DFT results

We ran r2SCAN+rVV10 on Sr2GeP2 (P21/c) and found that its gap slope with pressure is -14.1 meV/GPa, its calculated gap slope with log volume is 0.67 eV, its calculated least direct gap slope with log volume is 1.19 eV and its hydrostatic bulk modulus is 47.4 GPa. We ran r²SCAN on PbCu2(SeO3)2Br2 (Cmcm) and found that its gap slope with pressure is 16.3 meV/GPa, its calculated gap slope with log volume is -0.55 eV, its log moment slope with log volume is -0.01 and its hydrostatic bulk modulus is 33.8 GPa. We ran r2SCAN+rVV10 on Ba2SrCaSb2O (Immm) and found that its gap slope with pressure is -57.9 meV/GPa, its calculated gap slope with log volume is 2.56 eV, its calculated least direct gap slope with log volume is 2.56 eV and its hydrostatic bulk modulus is 44.1 GPa. When Pb2VO2F5 (P-1) is calculated with r²SCAN, the gap slope with pressure is -55.5 meV/GPa, the calculated gap slope with log volume is 3.00 eV, the calculated least direct gap slope with log volume is 2.87 eV and the hydrostatic bulk modulus is 54.1 GPa. When rubidium trisulfide (Cmc21) is calculated with r2SCAN+rVV10, the gap slope with pressure is 6.8 meV/GPa, the calculated gap slope with log volume is -0.13 eV, the calculated least direct gap slope with log volume is -0.08 eV and the hydrostatic bulk modulus is 18.4 GPa. We ran r2SCAN+U on CrTiWO6 (P42nm) and found that its gap slope with pressure is -3.1 meV/GPa, its calculated gap slope with log volume is 0.76 eV, its calculated least direct gap slope with log volume is 0.53 eV, its log moment slope with log volume is 0.21 and its hydrostatic bulk modulus is 241 GPa. We ran r²SCAN on SrPtV2O8 (P-3m1) and found that its gap slope with pressure is 11.6 meV/GPa, its calculated gap slope with log volume is -0.95 eV, its calculated least direct gap slope with log volume is -1.01 eV and its hydrostatic bulk modulus is 81.9 GPa. When LiTcO4·3H2O (P63mc) is calculated with r2SCAN+rVV10, the gap slope with pressure is -101 meV/GPa, the calculated gap slope with log volume is 2.60 eV and the hydrostatic bulk modulus is 25.8 GPa.